Calculated properties

1. SiO2(101) surface (α-cristobalite) bearing 4.9 OH/nm² as single silanols, reaction O-H* + SiMe3(NMe2) + MeNH2 → O-SiMe3* + HNMe2 + MeNH2 (first ligand exchange), A = 1.63 nm² per surface cell: ωB97M-V//r2SCAN+rVV10 with a CCSD(T) cluster correction (remark: r2SCAN+rVV10 missed its lab check on barriers; a higher saddle may lie on the way; a lower path may exist) activation barrier (from the adsorbed state) 1.15 eV, transition-state energy (relative to the separated reactants) -0.57 eV, reverse barrier (from the adsorbed products) 0.94 eV